First-principles data

According to r2SCAN on r2SCAN+rVV10 geometries, a surface Pt atom (bonded to 9 Pt, and to O of the adsorbate; 1.2 Å below the adsorbate-free surface's top heavy atom) beside reacted acetic acid (split into C2H3O (on O and Pt) and OH (on Pt)) on Pt(111)-(2×2)-O (θ = 1/4, fcc sites) (surface coverage 0.94 nm⁻²) (remark: other products may be lower) has a Bader charge of Pt (ground state) of 0.20 e and a Bader charge of Pt (with the core hole, counting its charge) of 0.20 e.